Computed values

Lu₆Se₅ (#12), biaxially strained by -0.8% in the (001) plane
functional: PBEsol
volume: 22.3 Å³/atom

TaHfC₂ (#166)
functional: PET-OMat-S (machine-learned potential)
volume: 11.8 Å³/atom

BaPbTi2O6 (Cm)
functional: r2SCAN
volume: 12.8 Å³/atom

ZnRuY₂C (#123), biaxially strained by +1% in the (100) plane
functional: HSE06
volume: 19.2 Å³/atom

Ag4CuAuV2Te8 (I-4m2)
functional: PBEsol
volume: 29.3 Å³/atom

GeCSn₆ (#35)
functional: PBEsol
volume: 29.2 Å³/atom

Al9Ga3N2 (P-3m1)
functional: PBEsol+SOC
volume: 15.6 Å³/atom

Hg₆S₃Se₂Te (#160)
functional: Stillinger-Weber (force field)
volume: 27.3 Å³/atom

V₂CaSrO₇ (#5)
functional: HSE06
volume: 15.6 Å³/atom

HgAlInS2Te2 (C2)
functional: r2SCAN
volume: 29.8 Å³/atom

TaSbO₅ (#26)
functional: r2SCAN
volume: 13.7 Å³/atom

ordered Hf₀.₅Ti₀.₅Au (#12), +1.2% [100] uniaxial strain
functional: PET-OMat-S (machine-learned potential)
volume: 18.4 Å³/atom

Fe4Ir (I4/m), +1.2% biaxial strain in the (100) plane
functional: PBEsol
volume: 11.9 Å³/atom

ordered Hg₀.₇₅Zn₀.₂₅Se (#38)
functional: r2SCAN
volume: 27.8 Å³/atom

Cu₃Cd₄ (#139)
functional: r2SCAN
volume: 16.6 Å³/atom

TaPCl (Cm), -1% biaxial strain in the (001) plane
functional: rev-vdW-DF2
volume: 18.8 Å³/atom